DFT results

We ran PBEsol on AlGaO3 (R3c) (+1.5% equibiaxial strain in (10-10), other strain components zero) and found that its avg. NN distance rNN is 1.902 Å, its shortest bond length from Al to its first coordination sphere is 1.891 Å and its d_max from Al to its first coordination shell is 1.999 Å.

When CdCs4HgTe2 (R-3m) is calculated with PBE, the electron effective mass m* is 0.33 m_0.